Simulation summary

half-Heusler LiMgBi by r²SCAN+rVV10 => nearest neighbours (Li–Bi) 2.92 Å, nearest neighbours (Mg–Bi) 2.92 Å
Ba4SrIn2 (space group #166) by r2SCAN meta-GGA => nearest neighbours (Ba–In) 3.52 Å, nearest neighbours (Ba–Sr) 3.94 Å
Tl6SeS2 (space group #157) by r²SCAN+rVV10 => nearest neighbours (Tl–S) 2.89 Å, nearest neighbours (Tl–Se) 2.95 Å
Ba4SrAu2 (space group #46) by r2SCAN meta-GGA => nearest neighbours (Ba–Au) 3.21 Å, nearest neighbours (Sr–Au) 3.21 Å
Y2Ni4Zn5 (space group Fmmm) by r2SCAN meta-GGA => nearest neighbours (Ni–Zn) 2.41 Å, nearest neighbours (Y–Ni) 2.91 Å
Tl3TbY2Te6 (space group #12) by r²SCAN+rVV10 => nearest neighbours (Tb–Te) 3.09 Å, nearest neighbours (Y–Te) 3.09 Å, nearest neighbours (Tl–Te) 3.43 Å
Ti2W7 (space group #164) by r2SCAN meta-GGA => nearest neighbours (W–W) 2.67 Å, nearest neighbours (Ti–W) 2.73 Å
CoRu2Ir9 (space group #123) by r2SCAN meta-GGA => nearest neighbours (Ru–Ir) 2.67 Å, nearest neighbours (Co–Ir) 2.69 Å, nearest neighbours (Ir–Ir) 2.69 Å
LiGaP2Se6 (space group #163) by r²SCAN+rVV10 => nearest neighbours (P–Se) 2.20 Å, nearest neighbours (Ga–Se) 2.62 Å, nearest neighbours (Li–Se) 2.76 Å
RuCuGa2 (space group Cmme) by r2SCAN meta-GGA => nearest neighbours (Cu–Cu) 2.51 Å, nearest neighbours (Ga–Ga) 2.51 Å, nearest neighbours (Ru–Ga) 2.54 Å
SrBi2SnS6 (space group #146) by r²SCAN+rVV10 => nearest neighbours (Sn–S) 2.56 Å, nearest neighbours (Bi–S) 2.77 Å, nearest neighbours (Sr–S) 2.87 Å
Ni2WSe4 (space group #121) by r²SCAN+rVV10 => nearest neighbours (Ni–Se) 2.35 Å, nearest neighbours (W–Se) 2.37 Å
TiRh2Pt (space group #123) by r2SCAN meta-GGA => nearest neighbours (Rh–Pt) 2.71 Å, nearest neighbours (Ti–Rh) 2.71 Å
SrRhCu2 (space group #166) by r2SCAN meta-GGA => nearest neighbours (Rh–Cu) 2.48 Å, nearest neighbours (Sr–Cu) 2.92 Å
Zr3CNS (space group #164) by r2SCAN meta-GGA => nearest neighbours (Zr–C) 2.26 Å, nearest neighbours (Zr–N) 2.31 Å, nearest neighbours (Zr–S) 2.64 Å
Zr4FeRh (space group #124) by r2SCAN meta-GGA => nearest neighbours (Zr–Fe) 2.71 Å, nearest neighbours (Zr–Rh) 2.81 Å